{"formula": "tetragonal LiPt6Zn2", "sg": "P42/mnm", "xc": "DFT-r2SCAN", "enthalpy of formation [eV atom⁻¹]": -0.4}
{"formula": "tetragonal CaScBi", "sg": "I4/mmm", "xc": "DFT-PBEsol", "enthalpy of formation [eV atom⁻¹]": -0.7}
{"formula": "tetragonal Pd3Al2", "sg": "I4/mmm", "xc": "DFT-r2SCAN", "enthalpy of formation [eV atom⁻¹]": -0.8}
{"formula": "orthorhombic PbTbCuSe3", "sg": "Pnma", "xc": "r²SCAN+rVV10", "enthalpy of formation [eV atom⁻¹]": -1.2}
{"formula": "rhombohedral Ca3Pd2", "sg": "R-3", "xc": "DFT-r2SCAN", "enthalpy of formation [eV atom⁻¹]": -0.6}
{"formula": "orthorhombic Ag2GeSeS2", "sg": "Cmc21", "xc": "HSE06+D3", "enthalpy of formation [eV atom⁻¹]": -0.3}
{"formula": "In18Mo2O30(SO6)", "sg": "P-3", "xc": "DFT-HSE06", "enthalpy of formation [eV atom⁻¹]": -1.6}
{"formula": "orthorhombic Bi3GaO6", "sg": "Cmc21", "xc": "r²SCAN+rVV10", "enthalpy of formation [eV atom⁻¹]": -1.5}